First-principles data

Compound & Space group & Theory & Remark & Formation energy [eV per atom] \\
\hline
cubic Ni$_2$AgSn & F$\bar{4}$3m & PET-OMat-S (machine-learned potential) & - & 0.1 \\
Fe3Co4Ni5 & Pmm2 & DFT (PBEsol) & - & 0.0 \\
hexagonal MnAl$_2$Si & P6$_3$/mmc & r2SCAN-L & doubtful: it includes the strain energy of another functional's geometry & -0.2 \\
rhombohedral P$_4$Te$_3$ & R$\bar{3}$m & DFT-LDA & doubtful: it includes the strain energy of another functional's geometry & 0.1 \\
Ti3NbRu3Co & Amm2 & MACE-MPA-0 (machine-learned potential) & - & -0.5 \\
tetragonal LaO$_2$ & I4$_1$/amd & DFT (PBEsol) & doubtful: a missing or small moment may come from starting with too little spin, or none & -2.5 \\
Pt3TeSSe4 & P3m1 & r2SCAN+D3(BJ) & - & -0.4 \\
PbCdS2 & I-42d & SCAN & doubtful: it includes the strain energy of another functional's geometry & -0.6 \\
Pb2CdSeO6 & Fm-3m & DFT (PBEsol) & - & -0.9 \\
tetragonal PbTa$_7$O$_9$ & P4/mmm & OFR2 & - & -2.1 \\
tetragonal SrAuSn$_2$Ge & I4mm & PET-OMAD-S (machine-learned potential) & - & -0.5 \\
triclinic C$_9$H$_7$Sb$_3$ & P$\bar{1}$ & rVV10 & - & 0.3 \\